## zirconium oxide (No. 29), C replacing Zr (C_Zr)
G0W0 from r2SCAN + r2SCAN relaxation energies results
remark: the carriers may be the host's own; a charge may not be stable; the host's gap may be too narrow; the carriers probably lie mostly on the host's atoms; not converged with the cell's size; not checked against measurements
(4+/3+) defect level above the top of the valence band: 1.02 eV

## monoclinic gallia, H interstitial adjacent to Li replacing Ga (Hᵢ–Li_Ga), in its lowest form at each charge
HSE results
remark: not checked against measurements
(+/0) defect level above the top of the valence band: 1.07 eV
pressure derivative of the (+1/0) level position above the valence-band maximum: -10 meV/GPa
shift per unit pressure of the (+1/0) trap depth measured from the conduction band edge, EC − ET: 56 meV/GPa

## monoclinic hafnium dioxide (No. 14), F replacing O adjacent to F replacing O (F_O–F_O), in its lowest form at each charge
HSE results
remark: not checked against measurements
(0/-) defect level above the top of the valence band: 5.49 eV
pressure derivative of the (0/-1) level position above the valence-band maximum: 10 meV/GPa
shift per unit pressure of the (0/-1) trap depth measured from the conduction band edge, EC − ET: -9 meV/GPa

## alpha-trisilicon tetranitride, Se replacing N (Se_N), on the 6c site with 3 Si neighbours at a mean 1.73 Å
DD-RSH-CAM results
remark: this method missed its lab check
(+/-) defect level above the top of the valence band: 4.85 eV
(+/-) defect level below the bottom of the conduction band: 2.40 eV
(-/3-) defect level above the top of the valence band: 5.84 eV
(-/3-) defect level below the bottom of the conduction band: 1.41 eV